Within LDA, 2H-tantalum diselenide in #194 is found to have an electronic density of states near the Fermi level (within about 0.2 eV) of 0.840 states/eV per atom. Within HSE03, TaSiGe in #151 is found to have an electronic density of states near the Fermi level (within about 0.2 eV) of 0.303 states/eV per atom. Within MS1, Co₄Ni₄N in #139 (+3.6% strain along the [001] axis, no transverse cell relaxation) is found to have an electronic density of states near the Fermi level (within about 0.2 eV) of 0.608 states/eV per atom, a spin polarization around the Fermi energy of -53.17 % and a largest local magnetic moment (spin contribution) of 1.735 μB. HfRh₅ in #65 (ε_biax = +3% in the (100) plane, all other strains zero) was studied in vdW-DF-cx, where its electronic density of states near the Fermi level (within about 0.2 eV) equals 1.233 states/eV per atom. 1T-tungsten disulphide in #164 was studied in LDA, where its electronic density of states near the Fermi level (within about 0.2 eV) equals 0.397 states/eV per atom and its average v_F equals 4.305 10⁵ m/s. GaAlNSb in P3m1 was studied in PBEsol, where its electronic density of states near the Fermi level (within about 0.2 eV) equals 0.366 states/eV per atom. WAl₂OF₅ in #107 was studied in r²SCAN (remark: doubtful: the average over energy may be far from the value at the Fermi level itself, and can even change the other way), where its electronic density of states near the Fermi level (within about 0.2 eV) equals 0.594 states/eV per atom. V₅CoSi₂ in #115 was studied in r²SCAN, where its electronic density of states near the Fermi level (within about 0.2 eV) equals 0.732 states/eV per atom.